Calculations on W3MoSe5STe2 in Pm with PBE (remark: doubtful: it includes the strain energy of another functional's geometry) yield an energy of mixing from W3MoS6Te2 and W3MoSe6Te2 in the Pm structure of 8.327 meV/atom.